Computed values

## OSe<sub>3</sub>Te (P1)
DFT-PBEsol results
static dielectric constant ε<sub>0</sub>: 29.3

## Nb<sub>2</sub>TaW<sub>3</sub> (P4/mmm)
AM05 results
volume per atom: 16.4 Å3/atom